Simulation summary

According to r2SCAN+U, NiP₂O₇ (R3̄) has a magnetization M of 0.00 μB/atom.